First-principles data

When tetragonal Al<sub>4</sub>GeSb<sub>2</sub>Se [No. 121] is calculated with DFT (PBEsol), the C<sub>13</sub> is 41.98 GPa, the C<sub>33</sub> is 83.50 GPa, the C<sub>44</sub> is 37.52 GPa, the ν<sub>H</sub> is 0.275, the polycrystalline P-wave velocity is 4.904 km/s and the transverse elastic wave velocity in the polycrystal is 2.730 km/s.
We ran PBEsol+U on NaLiCuF6 [P-31c] and found that its spin polarisation of the electronic states near the Fermi level is 49.07 % and its largest local magnetic moment (spin contribution) is 0.702 μ_B.
We ran PET-OMat-S (machine-learned potential) on orthorhombic Ti<sub>2</sub>Cd<sub>3</sub> [No. 43] and found that its formation energy from the elements is 0.15 eV atom⁻¹.
We ran DFT-LDA on cubic Ti<sub>3</sub>Sn [No. 221] (under biaxial strain of +1.6% in the (001) plane, other dimensions fixed) and found that its calculated electronic band gap is 0.00 eV.
When Sn2BiSbS5 [Cmc21] (on the lattice of Sn2BiSbSe5) is calculated with DFT (PBEsol), the calculated E<sub>g</sub> (direct) is 0.392 eV.
When Mo4AuGeC2 [P-6m2] is calculated with r2SCAN meta-GGA, the lattice constant a is 3.130 Å, the cell length c is 12.85 Å, the calculated density is 10.32 g/cm³, the mean nearest-neighbour (NN) spacing is 2.275 Å, the shortest Au–neighbor distance in the first coordination shell is 2.904 Å and the longest Au–neighbour distance in the first coordination sphere is 3.130 Å.
When tetragonal CSi<sub>4</sub> [No. 141] is calculated with DFT (PBEsol), the cell volume per atom is 15.6 A^3/atom.
We ran r2SCAN meta-GGA on orthorhombic Ag<sub>3</sub>BiSe<sub>4</sub> [No. 42] and found that its electronic density of states near the Fermi level (within about 0.4 eV) is 0.559 states/eV per atom.